First-principles data

crystal; space group; case; functional; result
BaZn3V2O8(OH)2; R-3m, No. 166; -; r2SCAN; "hull distance 0.0 meV atom⁻¹; cohesive energy 4.90 eV atom⁻¹; ρ_calc 4.65 g/cm^3"
GaAlAsP; R3m; -; r2SCAN; "peak center of the strongest Raman line 247 cm⁻¹; area percentage of the strongest Raman peak 37; Raman efficiency dS/dΩ of the most intense line 550 ×10⁻⁹ per cm per sr; total Raman scattering efficiency 1500 ×10⁻⁹ per cm per sr; ⟨ε∞⟩ 8.96"
Ca4SnS5; I4, No. 79; -; r2SCAN; "one-dimensional rms displacement of Ca atoms at 298 K 0.096 Å; one-dimensional rms displacement of Sn atoms at 298 K 0.108 Å; one-dimensional rms displacement of S atoms at 298 K 0.097 Å"
perovskite CaZrS3; Pnma; at 300 K; r2SCAN; "median mean free path of heat carriers 23 nm; median heat-carrier speed 2.7 km s⁻¹; median τ of heat-carrying phonons 6.9 ps"